DFT results

| Crystal | Symmetry | System | Theory | Calculated energy gap [eV] |
|---|---|---|---|---|
| AsIn2P | P-4m2 | +2.4% biaxial strain in the (001) plane | PBE+D3 | 0.00 |
| HgPbTe2 | R3m | +2.4% biaxial strain in the (0001) plane | GLLB-SC | 0.57 |